Calculated properties

According to B3LYP-D4/C-PCM with no outer waters, [Ni(NO3)2(H2O)4] dissolved in water (octahedral, triplet, ligand bound by 2 O; ligand, in any protonation state: nitrate) has a highest harmonic wavenumber of 3822 cm-1. According to r²SCAN+rVV10, an individual Cl atom on a suspended, defect-free hexagonal bilayer SiO2 membrane (remark: r2SCAN+rVV10 missed the one such barrier measured; the atom probably desorbs more easily than it passes) has a barrier to pass through the sheet from where it lands of 0.61 eV and a barrier to pass through the sheet from its deepest site of 0.79 eV. According to DFT (r2SCAN), interstitial Ru in monoclinic HfO2 (P21/c) (in its lowest form at each charge) (remark: the supercell may bias an open shell's anisotropy; not checked against measurements) has a lowest principal value of the elastic dipole (positive if it expands the crystal) (charge +1, Fermi level at the valence band top) of 4.4 eV, a middle principal value of the elastic dipole (positive if it expands the crystal) (charge +1, Fermi level at the valence band top) of 11.8 eV and a highest principal value of the elastic dipole (positive if it expands the crystal) (charge +1, Fermi level at the valence band top) of 17.0 eV. At the DFT (PBEsol) level, SrCd2 (Imma) (r²SCAN geometry, a < b < c setting) shows a ballistic conductance per area (across the (001) plane) of 0.380 ×10¹⁵ S/m², a ballistic conductance per area (across the (100) plane) of 0.399 ×10¹⁵ S/m², a ballistic conductance per area (across the (010) plane) of 0.374 ×10¹⁵ S/m², a ballistic conductance per area (across the (110) plane) of 0.393 ×10¹⁵ S/m², a ballistic conductance per area (across the (101) plane) of 0.397 ×10¹⁵ S/m² and a ballistic conductance per area (across the (011) plane) of 0.379 ×10¹⁵ S/m². At the r²SCAN+rVV10 level, adsorbed GaCl3 on TMS-capped α-cristobalite SiO2(101), 2.4 O-TMS/nm² and 2.4 OH/nm² (molecular adsorption, coverage 0.61 nm⁻²) (remark: distant slab atoms move, so it may depend on the cell's size; one of several forms of this termination) shows a shortest bond from adsorbate Ga to surface O of 2.02 Å, a shortest hydrogen bond (O-H···Cl, from the surface's H to the acceptor) of 2.54 Å and a largest change in Ga-Cl bond length on adsorption of 0.049 Å. According to PBE0-D3(BJ)//ωB97X-D3(BJ), gaseous TaCl4(OMe) (name: tetrachloro(methoxo)tantalum) (remark: not checked against measurements) has a vertical ionization energy of 10.48 eV, an adiabatic ionization energy of 9.63 eV, a vertical electron affinity of 1.27 eV, an adiabatic electron affinity of 2.03 eV and an anion vertical detachment energy of 2.35 eV. According to ωB97M-V//PBE0-D3(BJ), the gas-phase reaction VCl4 + NH3 → VCl3(NH2) + HCl (remark: not checked against measurements; the barrier from the reactants' complex may be much higher) has an activation enthalpy at 298 K (one step, from separated reactants) of 69.4 kJ/mol, a Gibbs energy of activation at 298 K and 1 bar (one step, from separated reactants) of 110 kJ/mol, a Gibbs energy of activation at 500 K and 1 bar (one step, from separated reactants) of 139 kJ/mol and a Gibbs energy of activation at 700 K and 1 bar (one step, from separated reactants) of 167 kJ/mol. At the HSE06 on r²SCAN geometries level, an In atom (bonded to 6 O; 3.03 Å from the defect) at an O vacancy holding two H (charge 0; as two H on metals; the missing O was bonded to 1 In, 1 Ga and 2 Zn; nearest metals Ga at 1.8 Å, Zn at 2.0 Å, In at 2.2 Å, Zn at 2.3 Å and In at 3.6 Å) in amorphous InGaZnO4 (cooled at 270 K/ps) (remark: such values missed their lab check, which had only other elements; a learned potential made the glass) shows a quadrupole coupling C_Q of ¹¹⁵In of 175 MHz. According to r²SCAN+rVV10//PBE0-D3(BJ), the gas-phase reaction Zn(C2H5)Br → ZnHBr + C2H4 (remark: not checked against measurements) has a reaction enthalpy at 298 K of 115.4 kJ/mol. According to hybrid DFT (HSE06), a Ge_Si center in sinoite (disilicon dinitride oxide) (charge -1, spin 1/2, about C1 symmetry, nucleus: N with 2 Si at 1.70 Å and 1 Ge at 1.93 Å, 1.93 Å from the atom with the most spin) (remark: this charge is never the stable one) has a net p spin on the atom (in its PAW sphere) of 0.010 electrons. According to r²SCAN on HSE06 geometries, Zn on Si's site next to Zn on Si's site in diamond cubic Si (Fd-3m) (charge +1, spin 1/2, about C2h symmetry, nucleus: Si with 4 Si at 2.35 to 2.36 Å, 5.9 Å from the atom with the most spin, mean of 4 alike) (remark: probably depends on the cell's size; sensitive to the k-mesh; rough, as it's sensitive to the k-mesh; the isotropic part lacks core polarization) has an isotropic ²⁹Si hyperfine coupling a of -2.02 MHz and an axial ²⁹Si hyperfine coupling b (A∥ = a + 2b) of -1.20 MHz. According to optB88-vdW//rev-vdW-DF2, the reaction SiI* + H* → HI* + Si* on Si-terminated ZrSi2(021) (axes c < a < b) (remark: the same calculation in rev-vdW-DF2 missed its lab check; a lower path, on which other bonds change too, may exist; only an estimate, as no saddle converged) has an activation barrier from the separately adsorbed reactants of 1.55 eV. According to scalar-relativistic r²SCAN, an isolated pair of neutral Sc and Cu atoms (lowest electronic state found, classical scattering by the repulsive part of the potential, by centre-of-mass energy) (remark: not checked against measurements) has a momentum-transfer cross section (at 100 eV) of 3.17 Å², a momentum-transfer cross section (at 300 eV) of 1.91 Å², a momentum-transfer cross section (at 1000 eV) of 1.02 Å² and a momentum-transfer cross section (at 3000 eV) of 0.519 Å². According to rev-vdW-DF2, the elementary step IrCl(CO)3* + H* → Ir(CO)3* + HCl* on Ir(111) (remark: this method puts whole depositions too far uphill) has a reaction energy (each species adsorbed separately) of 1.00 eV. At the binary-encounter-Bethe (BEB) theory on Hartree-Fock orbitals with an ωB97M-V threshold level, gaseous Ru(C6H6)(chd) (name: (benzene)(1,3-cyclohexadiene)ruthenium) (remark: not checked against measurements; Hartree-Fock's electronic state may differ from DFT's) shows an electron-impact ionization rate coefficient (Maxwellian electrons, kT = 2 eV) of 1.9e-15 m³/s, an electron-impact ionization rate coefficient (Maxwellian electrons, kT = 3 eV) of 1.1e-14 m³/s, an electron-impact ionization rate coefficient (Maxwellian electrons, kT = 5 eV) of 5.4e-14 m³/s and an electron-impact ionization rate coefficient (Maxwellian electrons, kT = 10 eV) of 2.5e-13 m³/s. At the r²SCAN+rVV10//rev-vdW-DF2 level, SiCl2OC(CH3)(CHC(CH3)(O)) adsorbed on Co/Si-terminated CoSi(100) (remark: the same calculation in rev-vdW-DF2 missed its lab check; the slab's lower magnetic state isn't used) shows a formation energy (against CH4(g), H2O(g), SiH4(g), HCl(g) and H2(g)) of 0.66 eV. According to ωB97M-V/C-PCM//B3LYP-D4, Si–Si bond oxidation in Si(SiH3)3-SiH3 (Si cluster model) by aqueous HO2⁻ (+3 explicit H₂O, c(etchant) = 1 mol/L, stepwise oxidation, alternative to the most favorable path found) (remark: this method missed its lab check; a structure keeps a stray imaginary mode) has a Gibbs energy barrier at 25 °C (largest rise from the reactants or any minimum reached first) of 38.7 kJ/mol. According to RPBE//r²SCAN+rVV10, the reaction Zn(HCOO)* + F* → Zn vacancy + ZnF(HCOO)(g) at a top Zn atom (originally bonded to 4 F and 1 O) on fluorinated wurtzite ZnO(10-10), with 11.9 F per nm² (1.34 nm² cell) (remark: not checked against measurements; the surface is metastable, as it has a lower form) has a desorption energy of the etch product of 0.97 eV. According to r²SCAN-D4/SMD//B3LYP-D4, Si–N bond cleavage in Si(NH2)3-NHSi(CH3)3 (a cluster model of SiCN) by OH⁻ in aqueous solution (with 3 extra explicit water molecules and 1 M etchant, via an associative route) (remark: this method missed its lab check; ωB97M-V's Si-N barriers are far below those from measured etch rates) has a Gibbs energy barrier at 25 °C (largest rise from the reactants or any minimum reached first) of 69.5 kJ/mol and a log10 of the Eyring rate per bond in s⁻¹ (25 °C, 1 mol/L of etchant) of 0.6. At the LDA on PBEsol geometries level, randomly distributed N vacancies in Ta2N (ditantalum nitride) (P-3m1) (36% of N sites, equivalent to 12.1 per 100 total lattice sites) (remark: a cell changed shape, which a film might not allow) shows a density of states at the Fermi level of 0.43 states/(eV atom). At the LAK on r²SCAN geometries level, an O atom (bonded to 1 In and 3 Zn; 2.92 Å from the defect) at an O vacancy holding one H (charge -1; as H on metal; the missing O was bonded to 2 In and 2 Zn; nearest metals In at 1.7 Å, Zn at 1.9 Å, Zn at 2.0 Å, Zn at 2.6 Å and Zn at 3.3 Å) in a-In–Ga–Zn–O with cation ratio In:Ga:Zn = 1:1:2 (remark: such values missed their lab check; a learned potential made the glass; it may ionize in a larger cell; metals trap two of the electrons, and in HSE06 such forms are almost never as stable as charge +1; includes a lasting rearrangement of the glass) shows a quadrupole coupling C_Q of ¹⁷O of 1.19 MHz. According to r²SCAN+rVV10, the removal of one surface atom as AlCl(g) on aluminum (100) surface, bare before adsorption, with 12.6 × 10¹⁴ Cl atoms/cm² adsorbed (1.27 nm² surface cell) (remark: not checked against measurements; a rebuilt layer, which a real surface needn't reach; an upper bound) has a removal energy (at the easiest site found, with any ligands taken from the surface) of 2.17 eV. At the r²SCAN-D4//ωB97X-D3(BJ) level, the gas-phase dissociation SiF3(dmp) → SiF3 + dmp (dmp: 3-dimethylaminopropyl) (remark: not checked against measurements) shows a bond dissociation energy at 0 K of 4.07 eV. According to r²SCAN+rVV10, a graphene-supported single Mo adatom (remark: functionals disagree on its spin) has a distance to the nearest C atom (at the easiest hop's saddle) of 2.64 Å, a height above the clean surface's outermost atom (at the easiest hop's saddle) of 2.60 Å, a Bader charge (at the easiest hop's saddle) of 0.24 e and a magnitude of its Hirshfeld spin moment (at the easiest hop's saddle) of 5.39 μB. At the CCSD(T)//PBE0-D3(BJ) level, the gas-phase reaction Hf2F8 → 2 HfF4 (remark: not checked against measurements) shows a dissociation enthalpy at 298 K of 105.6 kJ/mol. At the ωB97X-D3(BJ) level, GeCl4 + SiHCl3 → GeCl3SiCl3 + HCl (silylation, gas phase) shows a Ge-Si distance (new bond in the first product) of 2.35 Å, a Ge-Si Mayer bond order (new bond in the first product) of 0.85, a Hirshfeld charge on the Ge in the first product of 0.31 e, a H-Cl distance (new bond in the second product) of 1.28 Å and a H-Cl Mayer bond order (new bond in the second product) of 0.99. According to scalar-relativistic LDA, a neutral Ca atom interacting with a neutral Ni atom in vacuum (lowest state found, head-on (180° c.m. scattering), c.m. energies) (remark: not checked against measurements) has a distance of closest approach (at 1 eV) of 1.478 Å, a distance of closest approach (at 3 eV) of 1.418 Å, a distance of closest approach (at 10 eV) of 1.292 Å, a distance of closest approach (at 30 eV) of 1.123 Å, a distance of closest approach (at 100 eV) of 0.896 Å and a distance of closest approach (at 300 eV) of 0.695 Å. According to r²SCAN+rVV10, the reaction Si-N + HF → Si-F + H-N of one molecule with one Si-N bond in Si3N4 with an amorphous structure (encounter complex before reaction at one 1.66 Å bond selected for a low-lying TS, attacked Si centre with 4 N ligands, departing N linked to 3 Si at 113° and 121° to that bond) (remark: a learned potential made the glass) has a Bader charge of the attacked Si of 3.06 e, a Bader charge of the leaving N of -2.33 e, a Bader charge of the molecule's F of -0.83 e and a Bader charge of the transferred H of 0.76 e. At the PBE0-D3(BJ) level, the gas-phase reaction InMe2(StBu) → InMe2 + StBu (remark: not checked against measurements) shows a bond dissociation enthalpy at 298 K of 305.0 kJ/mol and a reaction entropy at 298 K and 1 bar of 179 J/(mol K). According to PBE0-D3(BJ), gaseous [Zn(NHtBu)2]2 has a dipole moment of 1.91 D, a HOMO energy of -5.59 eV, a calculated HOMO-LUMO gap of 5.08 eV, a zero-point energy of 1451.9 kJ/mol, a standard entropy at 298 K of 803 J/(mol K) and a harmonic wavenumber of the strongest infrared band of 3125 cm-1. At the hybrid DFT (HSE06) level, monoclinic (P21/c) HfO2 with Y on 12.5% of the cation sites and compensating vacancies on 3.12% of the O sites, with the dopants filling adjacent cation planes in turn, normal to the polar phase's a axis (stress-free, Hf28Y4O62 cell) (remark: not checked against measurements) shows a mean optical permittivity of 4.14. At the binary-encounter-Bethe (BEB) theory on Hartree-Fock orbitals with an ωB97M-V threshold level, gaseous SiO (name: silicon monoxide) (remark: not checked against measurements) shows a total electron-impact ionization cross section at 100 eV of 4.34 Å², a total electron-impact ionization cross section at 200 eV of 3.47 Å², a total electron-impact ionization cross section at 500 eV of 2.05 Å² and a total electron-impact ionization cross section at 1000 eV of 1.25 Å².